Simulation summary

Compound  System  Theory  Remark  Result
the reaction ZnF* + H* → Zn* + HF* on Ru(0001)  -  harmonic transition-state theory on optB88-vdW//rev-vdW-DF2  the same calculation in rev-vdW-DF2 missed its lab check on barriers; the saddle is only one stage's, and another may be higher; DFT didn't follow the whole path  log10(kf/s⁻¹) at 200 °C, per site at unit coverages 2.2; log10(kf/s⁻¹) at 300 °C, per site at unit coverages 4.1; log10(kf/s⁻¹) at 400 °C, per site at unit coverages 5.5; log10(k_rev/s⁻¹) at 300 °C, per site at unit coverages 12.0
reaction Mo(CH2CHCH2)Cp(CO)2* → MoCp(CO)2* + CH2CHCH2* on Mo(110) precovered with 1.1 (Cp) per nm²  1.75 nm² surface supercell  harmonic transition-state theory on RPBE//rev-vdW-DF2  it may split as it lands; the saddle has no imaginary mode on a rigid slab; may be too fast, as any rise to the separated fragments isn't counted  log10(k1/s⁻¹), forward step, T = 200 °C 12.3; log10(k1/s⁻¹), forward step, T = 300 °C 12.4; log10(k1/s⁻¹), forward step, T = 400 °C 12.5